Simulation summary

HSE06 on r2SCAN geometries run on SiC [F-43m], intrinsic-type stacking fault on the (111) plane, with 10×10²⁰ free holes per cm³ (remark: not checked against measurements; the cell has little or no gap) finished: planar fault energy = -2.7 mJ/m²